AgSr2 in C2/m, point defect Ba_Sr (3-fold site), substituted fraction x = 1/24; PBEsol; substitution energy: 0.10 eV
HfNbNiSi2 in C2/m, (010) surface plane, t_film = 3.8 Å; r2SCAN+rVV10; surface energy: 2.68 J/m2
B4Ta3 in Immm; HISS; density of states within about 0.4 eV of the Fermi level: 0.220 states/eV per atom
CoFe2Ni2Pd, thin (100)-oriented layer, thickness: approx. 11 Å, indexing: ordered cell, substitution: Mn for outermost Ni; r2SCAN; density of states within about 0.2 eV of the Fermi level: 0.658 states/eV per atom; spin polarisation near the Fermi level: -57.63 %; largest spin moment on one atom: 4.123 μB
LiNbO2 in P63/mmc, Re substituting for Nb, 1 in 8; TASK; net spin moment of the cell: 2 μB; largest spin moment on one atom: 0.883 μB
La2CoNiO6 in R-3, Sn substituting for Ni, 1 in 4; r2SCAN; net spin moment of the cell: 7.987 μB; largest spin moment on one atom: 1.576 μB
IrF3 in R-3c, (10-10) surface, 5.7 Å film; r2SCAN; electron affinity: 5.81 eV
AsCSb2Zr4 in P-3m1; HSE12s; density of states within about 0.2 eV of the Fermi level: 0.408 states/eV per atom
C15 Cr2Ta; HSEsol; density of states within about 0.4 eV of the Fermi level: 0.598 states/eV per atom
As2CuMn2O8 in P-1; optB88-vdW (remark: doubtful: it includes the strain energy of another functional's geometry); formation energy: -1.24 eV/atom
indium(I) selenide in P-3m1, (11-20) surface plane, t_film = 8.1 Å; r2SCAN; density of states within about 0.2 eV of the Fermi level: 0.059 states/eV per atom
HfMgPdZr in P4mm; r2SCAN; density of states within about 0.4 eV of the Fermi level: 0.545 states/eV per atom
Al4CoNi3 in P4/mmm, point defect Fe_Co, substituted fraction x = 1/8; r2SCAN; lattice constant a: 5.690 Å; lattice constant c: 2.894 Å; mean distance from the doped site to its 8 nearest neighbours: 2.460 Å; change in volume per atom: 0.042 %
CaH2O5SiZn in Cc, neutral point defect O_i, supercell of 40 atoms; HSE06; largest shift of a host atom: 0.945 Å
PbZrO3 in R-3; TM (remark: doubtful: it includes the strain energy of another functional's geometry); formation energy: -2.52 eV/atom
In2MgNiRh4 in P4/mmm, neutral point defect V_Ni, supercell of 32 atoms; PBEsol; density of states within about 0.4 eV of the Fermi level: 0.775 states/eV per atom; spin polarisation near the Fermi level: -19.01 %; net spin moment of the cell: 5.039 μB; largest spin moment on one atom: 0.886 μB
Ti2AgAl3 in R-3m, neutral Ag vacancy, 24-atom cell; PBEsol+DMFT; largest lasting moment of a d shell in the paramagnet: 0.585 μB; largest instantaneous moment of a d shell: 1.733 μB
B2GeMn5 in I4/mcm; SCAN+rVV10; net magnetic moment: 1.31 μB/atom
Ga8Se5Te3 in Cm; r2SCAN+D3(BJ); formation energy: -0.56 eV/atom
Mg2NiO2S2 in Cmmm; LDA (remark: doubtful: the cell and its end members may not have kept one structure); energy of mixing from Mg2NiO4 and Mg2NiS4 in the Cmmm structure: 161.1 meV/atom
indium antimonide in P3m1, point defect Ir_In, substituted fraction x = 1/18; r2SCAN; lattice constant a: 4.603 Å; lattice constant c: 7.588 Å; mean distance from the doped site to its 4 nearest neighbours: 2.552 Å; change in volume per atom: -1.105 %
GeHf2Si3Ta4 in Amm2; r2SCAN; bulk modulus: 196 GPa
In4ScY3 in P4/mmm; PBEsol; bulk modulus: 66 GPa
Ga3In3Se8 in R-3m, point defect Cl_Se (next to 2 Ga and 2 In), substituted fraction x = 1/16; HSE06 (remark: doubtful: the cells may differ in a second way, such as a distortion that only some of them made, so their differences needn't come from the stated change); substitution energy: -0.24 eV
FePt12V3 in P4/mmm, point defect Au_Pt (site 2 of 5), with 4.17% gold; vdW-DF-cx; density of states within about 0.4 eV of the Fermi level: 1.114 states/eV per atom; spin polarisation near the Fermi level: 22.91 %; net spin moment of the cell: 15.35 μB; largest spin moment on one atom: 3.208 μB
calcium metagermanate perovskite in Pnma, (100) surface plane, t_film = 10.6 Å; r2SCAN; surface energy: 1.33 J/m2
MoPt2-type Pt2W, (010) surface plane, t_film = 5.9 Å; r2SCAN; surface energy: 3.20 J/m2
trinickel aluminide in Pmmn, (001) surface plane, t_film = 8.6 Å; r2SCAN; calculated band gap: 0.00 eV; vs measured: bulk Ni3Al (phase not stated): band gap = 0 eV (metallic, no gap)
MgZnS2 in Pnma, (001) surface, 13.7 Å film; LDA (remark: doubtful: it includes the strain energy of another functional's geometry); surface energy: 0.59 J/m2
Cs4O4Pt in C2/m; HSE06 (remark: doubtful); calculated band gap: 0.93 eV
La2Ni2PSb in P-6m2, neutral point defect V_P, supercell of 24 atoms; OFR2; density of states within about 0.4 eV of the Fermi level: 0.631 states/eV per atom
C2Ga2MnV3 in P3m1; r2SCAN; density of states within about 0.4 eV of the Fermi level: 0.452 states/eV per atom; spin polarisation near the Fermi level: -18.71 %; largest spin moment on one atom: 2.706 μB